Calculated properties

Compound; System; Method; Remark; ¹⁷O NMR quadrupolar coupling parameter C_Q [MHz]
amorphous InGaZnO4 (cooled at 270 K/ps); "O atom (bonded to 3 In and 1 Ga; 3.33 Å from the defect) at an O vacancy (charge 0; the missing O was bonded to 1 In and 2 Ga; nearest metals Ga at 1.7 Å, In at 2.0 Å, Ga at 2.1 Å, Ga at 3.0 Å and Zn at 3.3 Å)"; LAK on r2SCAN geometries; "such values missed their lab check; a learned potential made the glass"; 2.61